Computed values

Within r2SCAN+rVV10, Tl2NaF3 [R3m, rhombohedral] is found to have a net magnetic moment μ of 0.00 μ_B/atom.
Within DFT (r2SCAN), BiAgF4 [P4/mmm, tetragonal] is found to have a net magnetic moment μ of 0.00 μ_B/atom.
Within DFT (r2SCAN), YReC2 [P63/mmc] is found to have a net magnetic moment μ of 0.00 μ_B/atom.
WHfNa2O6 [R-3, rhombohedral] was studied in hybrid DFT (HSE06), where its net magnetic moment μ equals 0.00 μ_B/atom.
Within DFT (r2SCAN), Li5TlB4 [Pmm2] is found to have a net magnetic moment μ of 0.00 μ_B/atom.
Al2ScB4 [Immm, orthorhombic] was studied in DFT-PBEsol, where its net magnetic moment μ equals 0.00 μ_B/atom.
Pb2RbCsF6 [Amm2, orthorhombic] was studied in DFT (r2SCAN), where its net magnetic moment μ equals 0.00 μ_B/atom.
Within DFT (r2SCAN), ThSi4O10 [P4/ncc] is found to have a net magnetic moment μ of 0.00 μ_B/atom.
Within r2SCAN+rVV10, AuI [Cmme, orthorhombic] is found to have a net magnetic moment μ of 0.00 μ_B/atom.
CsVO5Se [P21, monoclinic] was studied in DFT (r2SCAN), where its net magnetic moment μ equals 0.00 μ_B/atom.
Within r2SCAN+rVV10, Al2Zr3C4 [R-3m, rhombohedral] is found to have a net magnetic moment μ of 0.00 μ_B/atom.
Within rev-vdW-DF2, Zr2ONCl2 [R3m, rhombohedral] is found to have a net magnetic moment μ of 0.00 μ_B/atom.
ZnHgGeTe4 [I-4, tetragonal] was studied in r2SCAN+rVV10, where its net magnetic moment μ equals 0.00 μ_B/atom.
Ti8Nd8O19Se9 [P4/mmm, tetragonal] was studied in DFT (r2SCAN) (remark: 4f moments left out), where its net magnetic moment μ equals 0.00 μ_B/atom.
Within DFT (r2SCAN), Ba2AgH6 [Fm-3m] (remark: the magnetic order is undecided) is found to have a net magnetic moment μ of 0.03 μ_B/atom.
Within hybrid DFT (HSE06), ThPN [Cmcm, orthorhombic] is found to have a net magnetic moment μ of 0.00 μ_B/atom.
Within r2SCAN+rVV10, B4N3F3 [P-62m, hexagonal] is found to have a net magnetic moment μ of 0.00 μ_B/atom.
Within DFT (r2SCAN), TiHf7Ba8O24 [Amm2, orthorhombic] is found to have a net magnetic moment μ of 0.00 μ_B/atom.
TiReTc [P-3m1] was studied in DFT-PBEsol, where its net magnetic moment μ equals 0.00 μ_B/atom.
Within DFT-PBE, Na2CsHSe2 [I4mm, tetragonal] is found to have a net magnetic moment μ of 0.00 μ_B/atom.
Within DFT (r2SCAN), ScAl3B8 [P6/mmm] is found to have a net magnetic moment μ of 0.00 μ_B/atom.
Within optB86b-vdW, CuLi [R-3m, rhombohedral] is found to have a net magnetic moment μ of 0.00 μ_B/atom.
monoclinic BiBa2SbO6 was studied in DFT (r2SCAN), where its net magnetic moment μ equals 0.00 μ_B/atom.
Sn2Cs2O3 [R-3m, rhombohedral] was studied in DFT (LDA), where its net magnetic moment μ equals 0.00 μ_B/atom.
Within r2SCAN+rVV10, LaInI4 [Amm2] is found to have a net magnetic moment μ of 0.00 μ_B/atom.
Hg6Nb6O19Se2 [I41/amd] was studied in DFT (r2SCAN), where its net magnetic moment μ equals 0.00 μ_B/atom.
ScAgP2S6 [P-31c, trigonal] was studied in r2SCAN+D4, where its net magnetic moment μ equals 0.00 μ_B/atom.
Within DFT (r2SCAN), NbTl3O4 [P321, trigonal] is found to have a net magnetic moment μ of 0.00 μ_B/atom.
PdCoO2 [P63/mmc, hexagonal] was studied in DFT (r2SCAN) (remark: the magnetic order is undecided), where its net magnetic moment μ equals 0.02 μ_B/atom.
Within DFT (r2SCAN), PdKRbO2 [Imm2, orthorhombic] is found to have a net magnetic moment μ of 0.00 μ_B/atom.
Within rev-vdW-DF2, Hg2O [P21/m] is found to have a net magnetic moment μ of 0.00 μ_B/atom.
Within rev-vdW-DF2, CdHgI4 [P-4m2, tetragonal] is found to have a net magnetic moment μ of 0.00 μ_B/atom.